Simulation summary

a collision-limit estimate on PBE0-D3(BJ) predicts that the gas-phase reaction Zr(NMe2)2 → Zr(NMe2) + NMe2 (remark: not checked against measurements; a ground state's spin is unsure) has an upper bound on log10(k∞/s⁻¹) at 200 °C of -22.0, an upper bound on log10(k∞/s⁻¹) at 300 °C of -14.8 and an upper bound on log10(k∞/s⁻¹) at 400 °C of -9.7.